Simulation summary

According to r2SCAN+rVV10, a surface Ti atom (bonded to 5 N, and to Cl of the adsorbate; level with the adsorbate-free surface's top heavy atom; one of 5 alike) beside the adsorbed product of the step MoCl5 → MoCl4* + Cl* on clean TiN(100) (0.86 nm⁻² coverage) (remark: the product may have lower forms) has a shortest bond length Ti-N of 2.06 Å, a longest bond length Ti-N of 2.19 Å and a bond length Ti-Cl (to the adsorbate) of 2.45 Å.
According to r2SCAN+rVV10, m-ZrO₂ (space group P21/c) with substitutional La at 6.25% and Ce at 3.12% of cation sites plus charge-compensating vacancies at 1.56% of O sites (unstressed, disorder represented by a single Zr₂₉La₂CeO₆₃ quasirandom cell) has an effective coordination number of O of 3.3 and a mean bond length of O of 2.153 Å.
According to DD-RSH-CAM, C at the Mg position in magnesium oxide has a highest stable charge of 2 e.
At the HSE06 on r2SCAN geometries level, an O atom (bonded to 1 In, 1 Ga and 2 Zn; 3.32 Å from the defect) at an O vacancy holding one H (charge -1; as H on metal; the missing O was bonded to 1 In, 1 Ga and 2 Zn; nearest metals In at 1.9 Å, Ga at 1.9 Å, Zn at 2.4 Å, Zn at 2.4 Å and Zn at 3.4 Å) in non-crystalline In–Ga–Zn oxide with [In]:[Ga]:[Zn] = 2:1:3 (remark: such values missed their lab check; a learned potential made the glass; it may ionize in a larger cell; metals trap two of the electrons, and in HSE06 such forms are almost never as stable as charge +1) shows a quadrupole coupling C_Q of ¹⁷O of 2.13 MHz.
At the r2SCAN ΔSCF level, a Zn atom (neighbours O at 1.94, 1.97 and 2.04 Å; H at 1.69 Å; nearest metal Zn at 2.92 Å; 1.69 Å from the defect) at interstitial H (charge -1; as H on metal; nearest metals Zn at 1.7 Å, Zn at 1.7 Å, Ga at 2.6 Å, Zn at 2.7 Å and Ga at 3.0 Å) in non-crystalline In–Ga–Zn oxide with [In]:[Ga]:[Zn] = 1:3:6 (remark: not checked against measurements; a learned potential made the glass; usually not the lowest form at this charge; without the cell's charged background, about 0.2 eV higher per unit of positive charge) shows a core-level Zn 2p binding-energy shift (relative to its element's mean in the defect-free film) of -0.06 eV.
According to r2SCAN on HSE06 geometries, a complex of N at the O position and a vacancy on the O sublattice in beta-gallium(III) oxide in No. 12 (charge 0, spin 1/2, on the O site with 3 Ga at a mean 1.91 Å and the O site with 4 Ga at a mean 2.01 Å, about Cs symmetry, nucleus: O with 3 Ga at 1.84 to 1.95 Å, 1.85 Å from the atom with the most spin, mean of 2 alike) (remark: this charge is never the stable one; in a test radical the isotropic part was over 25% off the all-electron value) has an isotropic ¹⁷O hyperfine coupling a of -52.2 MHz and an axial ¹⁷O hyperfine coupling b (A∥ = a + 2b) of -10.3 MHz.
According to PBE0-D3(BJ), gaseous AlF(OH)2 has a Al-F distance (centre to ligand) of 1.642 Å, a Al-O distance (centre to ligand) of 1.682 Å, an intrinsic atomic orbital charge on the central Al of 1.62 e and a Bader charge on the central Al of 2.54 e.
According to ωB97M-V/SMD//B3LYP-D4 with no outer waters, the aqueous conversion of [WO2(C3H3O4)(OH)(H2O)] (distorted octahedral, singlet, ligand bound by 2 carboxyl O, protonated at carboxyl O) to [WO2(C3H3O4)(OH)(H2O)] (octahedral, singlet, ligand bound by 2 carboxyl O, protonated at carboxyl O) (ligand, in any protonation state: malonate) (remark: not checked against measurements) has a standard Gibbs energy change at 25 °C of 8.6 kJ/mol.
At the DFT (r2SCAN) level, Hf at the In position in IGZO in No. 10 (row-ordered Ga/Zn, charge state +1, at the In site coordinated by 6 O (2.17–2.23 Å)) shows a Bader charge of In (mean over 3 atoms 3.4 Å from the defect's centre) of 1.95 e, a Bader charge of O (one atom 5.0 Å from the defect's centre) of -1.30 e, a Bader charge of O (mean over 2 atoms 5.2 Å from the defect's centre) of -1.30 e and a Bader charge of Ga (one atom 5.3 Å from the defect's centre) of 1.89 e.
At the DFT (r2SCAN) level, Al on Ta's site in amorphous Cu50Ta50 (mean over sites) (remark: not checked against measurements; a learned potential made the glass; only 2 sites gave a value; sites were chosen for an easy hop of the host's atom) shows a binding energy to a neighbouring Ta vacancy (positive if they attract) of -0.02 eV and a barrier to hop into a neighbouring Ta vacancy of 0.31 eV.
At the r2SCAN+rVV10 level, B-La co-doped wurtzite AlN with 12.5% B and 12.5% La on the cation sites (unstressed, disorder represented by a single Al₃₆B₆La₆N₄₈ quasirandom cell) shows a static permittivity perpendicular to c (at fixed strain) of 12.54 and a static permittivity along c (at fixed strain) of 13.73.
At the optB88-vdW//rev-vdW-DF2 level, Si-covered θ-CuAl₂(001) surface with Al termination (atomic Si adlayer) (1.46 nm² surface supercell) (remark: not checked against measurements; the surface itself rearranges) shows a mean formation energy per adsorbate (10.9 per nm², against SiH4(g) and H2(g)) of 0.11 eV.
At the HSE06 ΔSCF on r2SCAN+rVV10 geometries level, a Cl atom (bonded to Si of the surface; one of 3 alike) of reacted GaCl3 (split into Ga (on Si) and 3 × Cl (on Si)) on pristine p(2×2)-reconstructed Si(100) with buckled dimers (0.85 nm⁻² coverage) (remark: its lab check passed, but had no case like this; other products may be lower) shows a core-level Cl 2p3/2 binding energy (from the vacuum level of the adsorbate-free surface, calibrated to one measured line) of 204.04 eV.
At the ωB97M-V//r2SCAN+rVV10 level, MoO₂Cl₂ adsorbed on Si₀.₅Ge₀.₅(100) with OH on the Si and H on the Ge of each dimer, on alternate sides of the row (coverage 0.82 per nm², reacted: split into MoOCl2 (on Ge and H) and O (on Ge and Si), 1 Mo-O bond opened) (remark: not checked against measurements; one random arrangement of the alloy; other products may be lower) shows a reactive adsorption energy from the gas (negative if exothermic) of -1.73 eV.
According to ωB97X-D3(BJ), gaseous CF2=CH⁺ (triplet, cation of: 2,2-difluorovinyl radical) (remark: a ground state's spin is unsure) has a Hirshfeld charge on the CH group of 0.41 e, a Hirshfeld charge on the C atom that bears no H of 0.37 e, a Hirshfeld charge on each F atom of 0.11 e, a Hirshfeld spin population on the CH group of 1.49, a Hirshfeld spin population on the C atom that bears no H of 0.32 and a Hirshfeld spin population on each F atom of 0.11.
According to LAK on r2SCAN geometries, an O atom (bonded to 3 In; to 4 In without the defect; 3.96 Å from the defect) at an O vacancy (charge +2; the missing O was bonded to 2 In and 1 Ga; nearest metals In at 2.1 Å, Ga at 2.5 Å, In at 2.6 Å, In at 3.2 Å and In at 3.3 Å) in a-In-Ga-O (cation ratio In:Ga = 1:1) (remark: such values missed their lab check; a learned potential made the glass; includes a lasting rearrangement of the glass; the sign means little, as η is near 1) has a quadrupole coupling C_Q of ¹⁷O of 2.82 MHz.
According to RPBE//r2SCAN+rVV10, the reaction Mn(CH3)2* → Mn vacancy + Mn(CH3)2(g) at a top Mn atom (originally bonded to 5 Cl) on (101̄4) surface of MnCl₂ (surface unit cell of 1.58 nm²) (remark: not checked against measurements; a state may be metastable) has a desorption energy of the etch product of 0.22 eV.
At the ωB97X-D3(BJ) level, the transition state of the gas-phase abstraction Ru(cymene)(chd) + H → Ru(cyclo[C(CH(CH3)2)CHCHC(CH2)CHCH])(chd) + H2 (doublet path; chd: 1,3-cyclohexadiene, cymene: p-cymene) shows a C-H distance (breaking bond) of 1.31 Å, a C-H Mayer bond order (breaking bond) of 0.53, a H-H distance (forming bond) of 0.98 Å and a H-H Mayer bond order (forming bond) of 0.46.
According to LAK + Boltzmann transport, (110) surface of CsCl-type OsAl after random deposition of 7.9 O atoms per nm² and annealing (averaged over 2 configurations, surface cell area 102 Å²) (remark: the same calculation in r2SCAN missed its lab check on pure metals; the bare face reconstructs in this cell) has a diffuseness 1 - p of electron scattering (share of drift momentum lost, 0 if specular) of 0.654, an added resistivity times thickness per surface of a thick film (averaged over current directions) of 7.24 μΩ cm nm, an added resistivity times thickness per surface of a thick film (current along [001]) of 3.56 μΩ cm nm and an added resistivity times thickness per surface of a thick film (current along [1-10]) of 10.93 μΩ cm nm.
At the rev-vdW-DF2 level, atomic H adlayer on Al/Sc-terminated Al₃Sc(111) (1.16 nm² surface supercell) (remark: not checked against measurements) shows a mean formation energy per adsorbate (23.2 per nm², against H2(g)) of 0.02 eV.
At the PBEsol on r2SCAN+rVV10 geometries level, perovskite SrTiO3 with 2 Ga for Ti and 1 O vacancy in 4 formula units (lowest arrangement found, stress-free, space group Amm2, pseudocubic axes a ≤ b ≤ c) (remark: this method missed its lab check) shows an optical permittivity along a of 4.79, an optical permittivity along b of 5.05 and an optical permittivity along c of 4.60.
At the r2SCAN with semicore states level, an O atom (bonded to 4 In at 2.13 to 2.21 Å) in In₂O₃ in the amorphous state (quenched sample no. 2, free of defects) (remark: such values missed their lab check; a learned potential made the glass; the sign means little, as η is near 1) shows a quadrupole coupling C_Q of ¹⁷O of -2.10 MHz.
According to DFT (LDA), polar orthorhombic (Pca21) ZrO2 with Y on 12.5% of the cation sites and Nb on 12.5% of the cation sites (stress-free, one quasi-random Zr24Y4Nb4O64 cell, single domain, axis 1 the long one and 3 along the polarization as counted from fluorite) (remark: not checked against measurements) has an elastic constant C44 of 82 GPa, an elastic constant C55 of 85 GPa and an elastic constant C66 of 123 GPa.
According to r2SCAN+rVV10//rev-vdW-DF2, the dissociation of adsorbed Al(CH₃CH(CH₂)CH₃)2F into adsorbed Al(CH₃CH(CH₂)CH₃)F and CH₃CH(CH₂)CH₃ on Al-terminated Al₃Ta(110) (remark: the same calculation in rev-vdW-DF2 missed its lab check) has an activation barrier from the adsorbed reactant of 0.62 eV and an energy of the transition state relative to the gas-phase reactant of -1.54 eV.
At the r2SCAN+rVV10//rev-vdW-DF2 level, H transfer from adsorbed cyclo[CH(SiH)CHCHCHCH] to the Si-terminated PtSi(011) surface (indexed with b < a < c) to form adsorbed cyclo[CH(Si)CHCHCHCH] (remark: not checked against measurements) shows a reaction energy (each species adsorbed separately) of -0.28 eV.
According to RPBE//r2SCAN+rVV10, the etch step *Al + *OH + HF(g) + HF(g) → *Al-F + HF(g) + H2O(g) (HF turning OH into H2O, with a second HF as the proton's relay) on slab of AlN(0001) with H₂O on one quarter of the topmost Al atoms and OH on all the others (1.00 nm² supercell) (remark: not checked against measurements; a higher saddle may lie on the way; other bonds change too; the polar slab has an unscreened field; the saddle covers only a later part of the step; the saddle covers only part of the step; the surface is metastable, as it has a lower form) has a reverse barrier (from the adsorbed products) of 0.59 eV.
According to ωB97M-V/SMD//B3LYP-D4, the aqueous cleavage of the In-O bond of In(OH)2(H2O)-OZn(OH)(H2O)2 (a cluster model of an oxide of In, Ga, Zn or Sn, such as IGZO or ITO) by acid hydrolysis with H3O⁺ (extra explicit H2O: 3, etchant: 1 mol/L, reaction type: hydrolysis) (remark: this method missed its lab check; the metal has fewer neighbors than in many solids, so may react far more easily than its film; the metal may hold too few waters; ωB97M-V's barriers on metals are below measured ones; forms with a further bridge, which can be much lower, were left out) has a Gibbs energy barrier at 25 °C (largest rise from the reactants or any minimum reached first) of 48.7 kJ/mol and a log10 of the Eyring rate per bond in s⁻¹ (25 °C, 1 mol/L of etchant) of 4.3.
According to DFT (r2SCAN), a Zn atom (bonded to 4 O; 3.57 Å from the defect) at interstitial H (charge -1; as H on metal; nearest metals Zn at 1.7 Å, Zn at 1.8 Å, In at 2.7 Å, Zn at 2.7 Å and Zn at 2.9 Å) in a-In-Zn-O (cation ratio In:Zn = 1:3) (remark: such values missed their lab check; a learned potential made the glass; usually not the lowest form at this charge) has a quadrupole coupling C_Q of ⁶⁷Zn of -25.1 MHz and a field-gradient asymmetry η of 0.89.
At the ωB97M(2)//PBE0-D3(BJ) level, the gas-phase reaction W(NtBu)2(NMe2)2 + H2 → W(NtBu)2H(NMe2) + HNMe2 (remark: not checked against measurements) shows a reaction enthalpy at 298 K of 55.3 kJ/mol.
According to optB88-vdW//rev-vdW-DF2, BHCl₂ adsorbed on the Rh(211) surface (remark: the same calculation in rev-vdW-DF2 missed its lab check; some starts fell apart, so it may be short-lived) has an adsorption energy (negative if bound) of -1.96 eV and a formation energy (against HCl(g), BH3(g) and H2(g)) of -3.75 eV.
According to optB88-vdW//rev-vdW-DF2, the reaction (Cp)* + O* → cyclo[CCHCHCHCH]* + OH* on Ir(111) (remark: not checked against measurements) has a reaction energy (each species adsorbed separately) of 0.92 eV.
According to DFT (PBEsol), (La, Al) co-substituted perovskite SrTiO₃ (1 La on Sr sites and 1 Al on Ti sites per 4 formula units) (minimum-energy configuration among those tried, (001) film, biaxial strain ε∥ = -1%, SG P2, apc ≤ bpc) (remark: not checked against measurements; for one orientation of the dopants; omits the quantum motion that keeps real SrTiO3 non-polar; includes local shifts around the defects) has a mean polar displacement of Ti along a of 0.000 Å, a mean polar displacement of Ti along b of 0.000 Å, a mean polar displacement of Ti along c of 0.004 Å and an ionic polarization from formal charges of 0.6 μC/cm².